Computed values

Task: estimate the HSE06 result for aluminum hafnium niobium oxide (AlHf2NbO8) (I-4m2).
Answer: a 6.703 Å, lattice parameter c 6.376 Å, volumetric mass density 7.013 g/cc and avg. NN distance rNN 1.837 Å